Simulation summary

| Compound | Symmetry | Method | States at the Fermi level [per eV per atom] |
|---|---|---|---|
| Ta2VSe2S4 | R3m | r2SCAN+rVV10 | 0.36 |
| Sc2CoCuGa4 | Amm2 | r2SCAN | 0.39 |
| BaAgAuSn2 | I-4m2 | r2SCAN | 0.35 |
| Ni3PtCu | C2/m | r2SCAN | 0.90 |
| Nb2C | Pnma | r2SCAN | 0.20 |
| YbRhIn4 | Pmma | r2SCAN | 0.40 |
| La2MgIr2 | C2/c | r2SCAN | 0.39 |
| CaZrIr4Si4 | P4/mmm | r2SCAN | 0.21 |